Calculations on monoclinic CaVAsO₆ in Cm (ε_biax = -1% in the (001) plane) with PBEsol yield a theoretical smallest direct gap of 2.332 eV.